{"formula": "Ta10Si6C", "sg": "P-31m", "xc": "GGA-PBEsol", "formation energy [eV per atom]": -0.7}
{"formula": "PtCu3", "sg": "P4/nmm", "xc": "r²SCAN", "length of lattice vector a [Å]": 2.723, "cell parameter along the c axis [Å]": 13.50, "crystal density [g/cm3]": 12.80, "average nearest-neighbour interatomic distance [Å]": 2.519, "minimum first-shell coordination distance d_min of Pt [Å]": 2.622, "d_max from Pt to its first coordination shell [Å]": 2.827}
{"formula": "C4H9Cl2F3O3PSeSb", "sg": "P21/c", "xc": "rVV10", "formation energy [eV per atom]": -0.6}
{"formula": "indium selenide bromide (InSeBr)", "sg": "P2_1/m, #11", "xc": "r2SCAN+D3(BJ)", "formation energy [eV per atom]": -0.9}
{"formula": "ordered Hg0.2Mg0.8Se0.4Te0.6", "sg": "R3m, #160", "case": "[11-20] axis strained uniaxially by -1.6%", "xc": "HSE", "computed minimum direct band gap [eV]": 1.483, "hole effective mass (harmonic mean over directions) [m_0]": 0.307}
{"formula": "Al4O12Ti2Zr", "sg": "R-3, #148", "case": "[11-20] axis strained uniaxially by -3%", "xc": "GGA-PBEsol", "remark": "doubtful", "CBM effective mass [m_0]": 2.34}
{"formula": "Ag7AuCa2P4", "sg": "Pm, #6", "case": "biaxially strained by -1.2% in the (001) plane", "xc": "GGA-PBEsol", "computed Eg [eV]": 0.0}
{"formula": "NbPd5Si", "sg": "P4/mmm, #123", "xc": "GGA-PBEsol", "near-Fermi-level density of states (DOS, window half-width ≈ 0.2 eV) [states/eV per atom]": 0.828, "isotropic shear modulus μ (Hill approximation) [GPa]": 63.80, "aggregate Young's modulus Y (VRH) [GPa]": 173.5, "C11 [GPa]": 269.7, "C12 [GPa]": 191.6, "C13 [GPa]": 158.7}
{"formula": "ε-tellurium tetraiodide", "case": "+2.25% [001] uniaxial strain, lateral dimensions fixed", "xc": "r2SCAN+D3(BJ)", "average nearest-neighbour interatomic distance [Å]": 2.872, "minimum first-shell coordination distance d_min of Te [Å]": 2.775, "d_max from Te to its first coordination shell [Å]": 2.787}
{"formula": "Al4Ni3Ru", "sg": "P4/mmm, #123", "xc": "GGA-PBEsol", "remark": "without LO-TO splitting", "highest Γ-point phonon frequency [cm⁻¹]": 423}
{"formula": "Au2BiCs4P", "sg": "Amm2, #38", "xc": "r2SCAN+rVV10", "formation energy [eV per atom]": -0.6}
{"formula": "K2GeCl6", "sg": "I4/m", "xc": "r²SCAN", "computed minimum direct band gap [eV]": 2.450}